First-principles data

crystal; system; method; remark; change in nonlocal dispersion energy on adsorption [eV]
F2 adsorbed on the clean p(2×2) Si0.5Ge0.5(100) surface with buckled dimers; coverage 0.82 per nm², reacted: split into 2 × F (on Si), 1 F-F bond opened; r2SCAN+rVV10; one random arrangement of the alloy; -0.07